We ran HSE06 + Boltzmann transport with a constant mean free path on cubic Li$_{2}$AuSn (space group F$\bar{4}$3m, No. 216) (relaxed using the r2SCAN functional) (remark: the same calculation in r2SCAN missed its lab check) and found that its weak-field ordinary Hall coefficient at 295 K is 2.31 ×10⁻¹⁰ m³/C.